PaSiSe (I4/mmm) | r2SCAN (remark: the magnetic order is undecided) | net magnetization: 0.05 μB per atom
HgScIO₆ (P312) | r²SCAN+rVV10 | net magnetization: 0.00 μB per atom
BaUPt₂ (Pmmn) | r2SCAN | bulk modulus: 45 GPa
CsMgAlH6 (Imma) | HSE06 | computed smallest direct gap: 4.73 eV | computed Eg^SOC: 4.62 eV
Hf3Pt2CuInGe2 (P3m1), (01-12) surface | r2SCAN (remark: may be polar) | surface energy: 2.00 J/m2
Co₃RuAl₄ (R-3m), double counting: fixed, kelvin: 600, wavelength: 633 | r²SCAN+DMFT at 600 K with a fixed double counting, paramagnetic, from the conductivity under 0.5 eV | effective plasma frequency ωp from the DMFT optical spectral weight below 0.5 eV: 4.37 eV
AgBi₈Sc₇(BO₃)₁₆ (P-1) | r²SCANh | computed band-gap energy: 1.74 eV
AuHf₄Te₈ (P3m1) | r2SCAN | volume: 31.2 Å^3/atom
CsRbCuAs(1 0 0) slab (Pmn2₁) | r2SCAN | VBM depth below vacuum: 1.21 eV
SiSbH (P-3m1) | r²SCAN+D4 | bulk modulus: 22 GPa
half-Heusler TiPtGe (F-43m) | r²SCAN+rVV10 | E_f: -0.96 eV per atom
Rb₄AsBr₃ (P2₁) | r²SCAN+rVV10 | volume: 38.5 Å^3/atom
Mn₃Al(1 0 0) slab (I4/mmm) | r2SCAN | surface energy: 1.88 J/m2
Rb3Mg3CH3Br8 (Ama2) | r²SCAN+rVV10 | E_f: -1.43 eV per atom
Be2InAsTe2 (Cc), Hf on In's site | the study of a defect in HSE06 (with r²SCAN+rVV10's lattice and size correction) | Hf donor level below the conduction band minimum (HSE06): 0.89 eV | acceptor transition level of the defect above the valence band maximum (HSE06): 2.13 eV | HSE06 energy separation between the deepest defect level and the nearest band edge: 0.89 eV
Na₃NbSe₄ (P-42₁c) | r²SCAN+rVV10 | me*: 1.20 m_e